## anatase-phase TiO2 with 1 Be substituted for Ti and 1 O atom removed in a cell of 8 formula units, lowest arrangement found, stress-free, space group P1, the ideal anatase cell's axes a ≤ b
DFT-LDA results
remark: the same calculation in r2SCAN+rVV10 missed its lab check
soft-mode frequency (E ∥ a): 264 cm^-1
soft-mode frequency along the b axis: 306 cm^-1
frequency of the c-polarised soft phonon: 430 cm^-1
proportion of the ionic dielectric response along a arising from the soft phonon: 0.10
fraction of the b-axis ionic permittivity due to the soft mode: 0.11
soft-mode share of the c-axis lattice permittivity: 0.27

## the gas-phase dissociation YH2(OH)⁻ → YH(OH)⁻ + H
ωB97M-V//ωB97X-D3(BJ) results
remark: not checked against measurements
ΔE_diss(0 K): 2.85 eV

## gas-phase dissociative ionization e⁻ + GeMe2I2 → GeMe2I + I⁺ + 2 e⁻
B2GP-PLYP-D3(BJ)//ωB97X-D3(BJ) results
remark: not checked against measurements
0 K thermochemical threshold energy: 13.22 eV

## gaseous AlH(vinyl), name: hydrido(vinyl)aluminium
CCSD(T)//ωB97X-D3(BJ) results
remark: not checked against measurements
vertical ionization energy: 7.44 eV
adiabatic ionisation potential (AIP): 6.65 eV
EA_v: 0.73 eV
AEA: 1.13 eV
vertical detachment energy of the anion: 1.44 eV

## substitutional O on one Al site 4.0 Å below the Al-terminated Al3Ti(110) surface, O relaxes off the site
r2SCAN+rVV10 on rescaled rev-vdW-DF2 geometries results
remark: the same calculation in rev-vdW-DF2 missed its lab check on pure metals
O-for-Al substitutional energy with μ(O) = E(H2O, gas) − E(H2, gas) and μ(Al) = E(solid Al) per atom: 0.94 eV

## polar Pca2₁ ZrO2 with cation-site fractions of 6.25% Y and 6.25% Nb, stress-free, one quasi-random Zr28Y2Nb2O64 cell, uniform polarization reversal with the polar and spacer layers swapping roles
r2SCAN+rVV10 results
mean anion displacement between the two polarization states, relative to the cations: 0.572 Å
anion effective charge Z_eff averaged over its displacement: -1.98 e

## amorphous form of In2O3, In atom (bonded to 5 O; to 6 O without the defect; 3.22 Å from the defect) at interstitial H (charge -1; as a hydroxyl; nearest metals In at 2.7 Å, In at 2.9 Å, In at 2.9 Å, In at 3.0 Å and In at 3.2 Å)
r2SCAN meta-GGA results
remark: such values missed their lab check, which had only other elements; a learned potential made the glass; the structure isn't a minimum in HSE06; it may ionize in a larger cell; metals trap two of the electrons, and in HSE06 such forms are almost never as stable as charge +1; includes a lasting rearrangement of the glass; the sign means little, as η is near 1
C_Q (e²qQ/h) of ¹¹⁵In: -212 MHz
EFG asymmetry parameter η: 0.96

## single gas-phase pair of neutral Fe and Cd atoms, lowest electronic state found, relative to the separate atoms
scalar-relativistic ωB97M-V results
remark: not checked against measurements
potential energy of interaction with the atoms 2.2 Å apart: 1.138 eV
potential energy of interaction with the atoms 2.4 Å apart: 0.518 eV
potential energy of interaction with the atoms 2.6 Å apart: 0.241 eV

## 4H-SiC, O_i, in its lowest form at each charge
r2SCAN meta-GGA results
remark: not checked against measurements
Ω_rel at q = 0: 10.0 Å3
biaxial strain coefficient of the formation energy, (001) plane, tensile strain positive, charge state q = 0: -53 meV/%
dE_f/dε for uniaxial stress ∥ [100] (ε > 0 in tension, q = 0, min. over orientations): -37 meV/%
strain derivative of the defect formation energy for uniaxial stress along [100] (tensile strain positive), charge state 0, maximum over defect orientations: 10 meV/%

## a-InGaZnO4 cooled at a rate of 270 × 10¹² K/s, O atom (bonded to 2 In and 1 Zn at 1.97 to 2.08 Å), defect-free, quenched sample 1
r2SCAN with semicore states results
remark: such values missed their lab check; a learned potential made the glass
¹⁷O quadrupolar coupling constant C_Q: 5.69 MHz

## amorphous mixed oxide of indium, gallium and zinc in the atomic proportions 4:2:3, Zn atom (bonded to 5 O; to 4 O without the defect; 2.36 Å from the defect) at interstitial H (charge -1; as a hydroxyl; nearest metals Zn at 2.4 Å, Zn at 2.4 Å, Ga at 2.5 Å, Zn at 2.6 Å and Ga at 2.8 Å)
LAK on r2SCAN geometries results
remark: such values missed their lab check; a learned potential made the glass; it may ionize in a larger cell; metals trap two of the electrons, and in HSE06 such forms are almost never as stable as charge +1; the sign means little, as η is near 1
C_Q (e²qQ/h) of ⁶⁷Zn: 32.6 MHz

## isolated slab with 6 metal-atom layers built from bulk ferroelectric Pca21 ZrO2 in the (010) orientation, polar axis c, with 1 HCl taken up on each face per 27 Å² cell
one-shot HSE06 on r2SCAN+rVV10 orbitals and geometries results
remark: not checked against measurements; sensitive to the arrangement of H; the k-mesh can miss a band edge
average bulk-based EA of the two surfaces: 3.41 eV

## YNiSi (space group Pnma), r2SCAN structure, axes b < a < c
HSE06 + Boltzmann transport with a constant mean free path results
remark: the same calculation in r2SCAN missed its lab check; so anisotropic that a polycrystal's value can lie far from the mean
295 K Hall concentration (unsigned, from the mean Hall coefficient): 2.91 ×10²² cm⁻³
μH/λ at 295 K (mean free path λ in nm): 1.38 cm²/Vs

## single gas-phase pair of neutral Ga and Pb atoms, lowest electronic state found, classical scattering by the repulsive part of the potential, Pb striking Ga at rest, by laboratory energy
scalar-relativistic r2SCAN results
remark: not checked against measurements
nuclear stopping cross-section Sn(E) at E = 397 eV: 725 eV Å²
nuclear stopping cross-section Sn(E) at E = 1192 eV: 1420 eV Å²
nuclear stopping cross-section Sn(E) at E = 3972 eV: 2690 eV Å²
nuclear stopping cross-section Sn(E) at E = 11915 eV: 4450 eV Å²

## zinc-blende BP, Ti_B, charge +1, Ti relaxed off the site, no free-carrier scattering
HSE06 (partly with r2SCAN force constants) + T-matrix and Boltzmann transport results
remark: the same calculation in r2SCAN missed its lab check on dopants that give free carriers; from a small supercell, whose images affect the defect strongly
n_defect for a 10% reduction in κL at 300 K: 1.3e+18 cm^-3
n_defect for a 50% reduction in κL at 300 K: 2.5e+19 cm^-3

## ZB AlN containing 25% magnesium and 25% zirconium (cation basis), stress-free, one quasi-random Al24Mg12Zr12N48 cell
DFT (PBEsol) results
remark: not checked against measurements
lattice parameter a: 4.605 Å